DFT results

With HSE06, we obtain for GaCuMg$_2$Se$_4$ (I$\bar{4}$, no. 82) (at 6 GPa) a calculated direct band gap of 2.645 eV and a median of the optical transition energies of 7.077 eV.

With r²SCAN, we obtain for SiCoGe (Pnma) a N(E) within ~0.4 eV of E$_F$ of 0.565 states/eV per atom.

Calculations on Al$_2$NiPt$_2$Ru$_3$ (P4/mmm, no. 123) (+1.8% shear strain between [001] and [110]) with HSE06 yield a calculated energy gap of 0.00 eV.

With MACE-MPA-0+D3(BJ) (machine-learned potential), we obtain for Ga2Al3P5 (Cm) (-0.75% uniaxial strain along [100]) a V/N of 20.1 A^3/atom.